Computed values

MnPS4 (space group C2/m) was studied in r2SCAN+rVV10, where its M$_{tot}$ (monolayer) equals 2.08 μB per formula unit, its monolayer thickness t (top to bottom atomic plane) equals 2.58 Å, its lattice strain on going from bulk to free-standing monolayer equals 0.0 %, its d$_{interlayer}$ (bulk) equals 5.67 Å and its shortest interlayer contact equals 3.63 Å.
A S vacancy in ordered SrSe$_{0.2}$S$_{0.8}$ (space group C2/m, No. 12) (most favourable growth environment for this defect, position 4i, (x, y, z) = (0.4, 0, 0.1)) was studied in r2SCAN+rVV10 with HSE06 band edges (remark: further charges may be stable), where its midgap formation energy equals -0.66 eV.